DFT results

Within HSE, substitutional gadolinium on the hafnium site in ordered Hf0.5Zr0.5O2 in Cmmm is found to have an off-center displacement of Gd (charge state +1) of 0.05 Å.